DFT results

- CaY2O2 (I4/mmm): r2SCAN+rVV10 difference in %R between polarizations (λ = 1550 nm) 42 points